We ran r2SCAN+rVV10 on an As5Te4(10-11) slab [P-3m1, trigonal] and found that its E_surf is 0.3 J m-2.
When Be4HgTe5 [I-4, tetragonal] is calculated with HSEsol, the electronic part of the relative permittivity (εel) is 7.64, the lowest zone-center optical phonon frequency is 62 cm⁻¹ and the maximum phonon frequency ω_max at Γ (with NAC) is 502 cm⁻¹.